First-principles data

amorphous phase of In-Ga-Zn-O with 1:1:4 cation stoichiometry, Zn atom (bonded to 4 O; 3.61 Å from the defect) at interstitial H (charge -1; as a hydroxyl; nearest metals Zn at 2.4 Å, Ga at 2.6 Å, Zn at 2.6 Å, Ga at 2.7 Å and Zn at 2.8 Å) by LAK on r2SCAN geometries (remark: such values missed their lab check; a learned potential made the glass; the structure isn't a minimum in HSE06; it may ionize in a larger cell; metals trap two of the electrons, and in HSE06 such forms are almost never as stable as charge +1; includes a lasting rearrangement of the glass) → ⁶⁷Zn NQCC (C_Q) 40.4 MHz
amorphous InGaZnO4, Zn atom (bonded to 5 O; to 4 O without the defect; 3.25 Å from the defect) at an O vacancy with one H 2.3 Å away (charge -1; as H on metal; the missing O was bonded to 1 In and 2 Ga; the metals nearest to the vacant site are Ga at 1.5 Å, Zn at 1.6 Å, Zn at 2.3 Å, Ga at 2.5 Å and Ga at 3.0 Å) by HSE06 on r2SCAN geometries (remark: such values missed their lab check; a learned potential made the glass; metals trap two of the electrons, and in HSE06 such forms are almost never as stable as charge +1) → ⁶⁷Zn NQCC (C_Q) 15.9 MHz
amorphous phase of In-Ga-Zn-O with 2:1:3 cation stoichiometry, Zn atom (with a share of the trapped electrons; neighbours O at 2.01, 2.05 and 2.17 Å; nearest metal In at 2.77 Å; 4.71 Å from the defect) at interstitial H (charge -1; as a hydroxyl; nearest metals Zn at 2.2 Å, In at 2.4 Å, In at 2.6 Å, Zn at 2.7 Å and Zn at 2.8 Å) by HSE06 on r2SCAN geometries (remark: such values missed their lab check; a learned potential made the glass; it may ionize in a larger cell; metals trap two of the electrons, and in HSE06 such forms are almost never as stable as charge +1) → ⁶⁷Zn NQCC (C_Q) 12.9 MHz, η (EFG) 0.81
a-In-Zn-O (cation ratio In:Zn = 1:5), Zn atom (bonded to 4 O; 3.77 Å from the defect) at an O vacancy (charge +2; the missing O was bonded to 1 In and 3 Zn; nearest metals Zn at 1.7 Å, Zn at 1.9 Å, Zn at 2.5 Å, In at 2.7 Å and Zn at 3.3 Å) by LAK on r2SCAN geometries (remark: such values missed their lab check; a learned potential made the glass; includes a lasting rearrangement of the glass) → ⁶⁷Zn NQCC (C_Q) -22.4 MHz